DFT results

[DD-r²SCAN] gallium arsenide (GaAs), Cl substitutional on As (Cl(As)), spin magnetic moments of 0 and 1 μB in charge states +2 and +1, respectively (remark: one charge is never the lowest (negative U); from an extrapolated curve; such values missed their lab check): reorganisation energy λ for q = +1, starting at the q = +2 equilibrium geometry = 0.16 eV, HR factor, q = +1, starting at the q = +2 geometry = 12